Au single atom on a free-standing 1H-MoS2 monolayer with a single O-for-S substitution in the top S layer; rev-vdW-DF2 on r2SCAN+rVV10 geometries (remark: the same calculation in r2SCAN+rVV10 missed its lab check); depth of the deepest binding site below the free-atom energy (positive if bound) 0.90 eV; saddle-point energy for passing through, measured from the free-atom limit 4.98 eV; lowest-energy-site energy with respect to an adatom on the pristine monolayer 0.00 eV; energy relative to an adatom on the pristine sheet at the transition state for passing through 5.88 eV